Nb4AlC3 MAX phase / DFT (LDA) / c33: 372 GPa / c44: 176 GPa / c66: 163 GPa
spinel CdCr2Se4 in Fd-3m / r2SCAN0 / c33: 104 GPa / c44: 41.7 GPa / c66: 41.7 GPa